First-principles data

formula & space group & method & result \\
\hline
elemental iron & R-3m & r2SCAN meta-GGA & mean Bader charge (Fe) 0.00 e \\
intermetallic Sr3Pt4Al4 & I-43m & r2SCAN meta-GGA & mean Bader charge (Sr) 1.40 e; mean Bader charge (Pt) -2.81 e; mean Bader charge (Al) 1.76 e \\